Simulation summary

Q: What does HSEsol give for Mg5Ge4Te9 (No. 164)?
A: The theoretical band gap is 0.6 eV.

Task: estimate the isotropic Eliashberg theory in r²SCAN result for Tc8RhGe (Amm2).
Answer: superconducting T_c within the isotropic approximation to Eliashberg theory 6.5 K

Task: estimate the a model fitted to full electron-phonon transport (PBEsol, on bands fitted to HSE06's) result for palladium(IV) oxide (PdO2) (No. 227) (carriers: electrons).
Answer: optimal orientation-averaged n-type S²σ from a model fitted to full e-ph matrix elements 34 μW/(cm K²)

Q: What does r²SCAN+rVV10 give for Na2PdSn (No. 216)?
A: The E_p,mid/E_p,max of the three principal plasma energies is 1, the fraction of incident solar radiation absorbed by a flat surface is 31 %, the visible light transmittance of a film 10 nm thick is 74 %, the −ε_1/ε_2 at 633 nm is 2.61, the power reflection coefficient at 633 nm is 78 % and the ΔR between polarizations at 633 nm is 0 points.

Q: What does r²SCAN give for TlInO2 (Ima2)?
A: The bulk modulus B is 48 GPa.

Q: What does r²SCAN give for Li2CuVS4 (No. 121)?
A: The largest principal value of the r2SCAN BTE lattice thermal conductivity tensor at 300 K is 5.60 W m-1 K-1.

Task: estimate the rev-vdW-DF2 result for bismuth monoselenide (BiSe) (No. 12).
Answer: density 7.66 g/cm^3, E_compound − E_competing phases 254 meV atom⁻¹ and N(E_F) 0.40 per eV per atom
Experimentally, BiSe (nevskite, P-3m1) has a density of 8.31 g/cm³.

Q: What does r²SCAN+U give for AgPb2Zn2GaW2O12 (No. 73)?
A: The density is 8.09 g/cm^3 and the E_compound − E_competing phases is 73 meV atom⁻¹.

Task: estimate the DD-r²SCANH with spin-orbit coupling result for BaPbV2O7 (No. 14).
Answer: offset of the lowest direct gap above the band gap computed with DD-r²SCANH 0.04 eV

Q: What does r²SCAN+rVV10 give for KGaTe2 (I4/mcm)?
A: The density is 4.81 g/cm^3 and the cohesive energy (E_coh) is 3.08 eV/atom.

Task: estimate the DD-r²SCANH result for NaS2 (I-42d).
Answer: offset of the lowest direct gap above the band gap computed with DD-r²SCANH 0.10 eV

Task: estimate the r²SCAN result for a (010)-oriented BePO2N surface (No. 8).
Answer: specific surface energy 2.0 J m-2

Q: What does PBEsol give for Ac2O3 (C2/m)?
A: The shear elastic modulus is 39 GPa and the Young's modulus E is 104 GPa.

Task: estimate the Boltzmann equation in PET-MAD, on a structure that the potential relaxed and DFT didn't result for ZrWRe2N6 (No. 38) (temperature: 300).
Answer: average κ_L at 300 K (MLIP, BTE) 37.10 W m-1 K-1, maximum directional lattice thermal conductivity κ_lat at T = 300 K (BTE with MLIP force constants) 46.13 W m-1 K-1, κ_L along the lowest-κ direction at 300 K (MLIP, BTE) 19.37 W m-1 K-1, ratio of maximum to minimum directional lattice thermal conductivity at 300 K from the Boltzmann transport equation with a machine learning interatomic potential 2.38, directionally averaged lattice thermal conductivity κ_L of the isotopically pure crystal at 300 K from the phonon BTE with an ML potential 39.25 W m-1 K-1 and average fractional linewidth Γ/ω at T = 300 K from the phonon BTE with an ML potential 0.32 %

Q: What does strained cells' levels (r²SCAN, without spin-orbit coupling) give for Li5SrMgBi2Sb (No. 160)?
A: The deformation potential Ξ of the conduction band is 2.4 eV.

Task: estimate the r²SCAN result for TiNbVO6 (No. 4).
Answer: density 4.89 g/cm^3, E_compound − E_competing phases 9 meV atom⁻¹ and cohesive energy (E_coh) 6.61 eV/atom

Task: estimate the r²SCAN+U, from the elastic constants result for sodium cuprate(III) (NaCuO2) (No. 58).
Answer: longitudinal sound velocity v_l (polycrystalline average) 5.36 km/s, polycrystalline shear wave velocity v_s 2.98 km/s and elastic Debye temperature 410 K

Task: estimate the r²SCAN result for a (01-12)-oriented Ca2Hf2ON3 surface (No. 166).
Answer: specific surface energy 1.1 J m-2

Q: What does r²SCAN give for Ti2WRe5 (No. 166)?
A: The density is 16.81 g/cm^3, the E_compound − E_competing phases is 24 meV atom⁻¹, the cohesive energy (E_coh) is 7.13 eV/atom and the N(E_F) is 0.42 per eV per atom.

Task: estimate the r²SCAN result for KIn4(PF6)4Br (I4).
Answer: volume per atom 16 Å3/atom

Q: What does r²SCAN, from the optical spectrum give for FeCo3Si8 (No. 221)?
A: The conduction-electron plasma energy is 5.62 eV.

Q: What does r²SCAN give for SrPt2Si (No. 166)?
A: The bulk resistivity at room temperature is 16 μΩ·cm.

Q: What does r²SCAN give for a (10-11)-oriented Ta6Zn7 surface (No. 166)?
A: The specific surface energy is 2.4 J m-2.

Q: What does r²SCAN give for Re8CuAl5 (P4/mmm)?
A: The bulk modulus B is 251 GPa.

Task: estimate the r²SCAN+U+rVV10 result for NaTi2BrCl8 (No. 11) (temperature: 300).
Answer: maximum directional κ_L at 300 K from the r2SCAN+U phonon Boltzmann transport equation 0.77 W m-1 K-1, r2SCAN+U BTE mean phonon thermal conductivity at 300 K neglecting phonon-isotope scattering 0.60 W m-1 K-1, r2SCAN+U BTE 4ph share of heat-carrying phonon scattering at T = 300 K 21.2 %, thermal-conductivity-weighted median phonon mean free path Λ_50 at 300 K (Boltzmann transport, r2SCAN with Hubbard U) 5.0 nm, lattice thermal conductivity along the a axis at 300 K from the Boltzmann transport equation with r2SCAN+U 0.52 W m-1 K-1 and r2SCAN+U phonon thermal conductivity in the b direction at 300 K from the Boltzmann transport equation 0.77 W m-1 K-1

Task: estimate the HSE06 result for Be4SiAs2Se3 (No. 119).
Answer: theoretical minimum vertical gap between the valence and conduction bands 2.23 eV and theoretical E_g (with SOC) 2.08 eV

Task: estimate the r²SCAN result for CaPd2PtO6 (Cmmm).
Answer: volume per atom 12 Å3/atom

Task: estimate the DD-r²SCANH with spin-orbit coupling result for ScSbO4 (No. 14).
Answer: offset of the lowest direct gap above the band gap computed with DD-r²SCANH 0.00 eV

Q: What does r²SCAN give for Y6TaO12 (R-3)?
A: The volume per atom is 14 Å3/atom.

Task: estimate the r²SCAN result for the (401) surface of GdLu3O6 (Pm).
Answer: specific surface energy 1.2 J m-2

Task: estimate the r²SCAN result for Pd6BH2 (C2/m).
Answer: net spin moment 0.0 Bohr magnetons per atom

Task: estimate the r²SCAN+rVV10 result for Sn17Te7S24Cl20 (No. 1).
Answer: density 3.77 g/cm^3, E_compound − E_competing phases 27 meV atom⁻¹ and cohesive energy (E_coh) 3.28 eV/atom